Computed values

MgBeSe2 (space group I-42d), gap: HSE06, wavelength: 589, thickness: 500 by r²SCAN with independent particles and HSE06's gap, at 589 nm → real part of the refractive index at 589 nm (provided the direct gap exceeds the photon energy) 2.31, refractive-index anisotropy Δn at 589 nm (when below the direct energy gap) 0.010
MgInGaO4 (space group R3m), gap: HSE06, wavelength: 589, thickness: 500 by r²SCAN with independent particles and HSE06's gap, at 589 nm → real part of the refractive index at 589 nm (provided the direct gap exceeds the photon energy) 1.89, refractive-index anisotropy Δn at 589 nm (when below the direct energy gap) 0.027